PBE+D3(BJ) predicts that sudovikovite (platinum(IV) selenide) (+1.5% biaxial strain in the (0001) plane) has a unit-cell edge length a of 3.828 Å and a unit cell dimension c of 4.722 Å. In the lab, unstrained PtSe2 (CdI2 type, P-3m1) shows a = 3.732, c = 5.072 Å.